Computed values

At the PBEsol on HSE06 geometries level, substitutional Na on the Al site (Na$_{\mathrm{Al}}$) in corundum (Al$_2$O$_3$) (charge -1, spin 1/2, about C1 symmetry, nucleus: Al with 6 O at 1.84 to 2.01 Å, 1.87 Å from the atom with the most spin) (remark: the isotropic part lacks core polarization) shows an isotropic ²⁷Al hyperfine coupling a of -13.5 MHz and an axial ²⁷Al hyperfine coupling b (A∥ = a + 2b) of 0.77 MHz. According to PBEsol on HSE06 geometries, substitutional Ca on the Al site adjacent to substitutional Ca on the Al site (Ca$_{\mathrm{Al}}$–Ca$_{\mathrm{Al}}$) in wurtzite AlN (charge 0, spin 1, about C1 symmetry, nucleus: Al with 4 N at 1.84 to 1.89 Å, 1.84 Å from the atom with the most spin, mean of 2 alike) (remark: the isotropic part lacks core polarization) has an isotropic ²⁷Al hyperfine coupling a of -10.7 MHz and an axial ²⁷Al hyperfine coupling b (A∥ = a + 2b) of 0.38 MHz.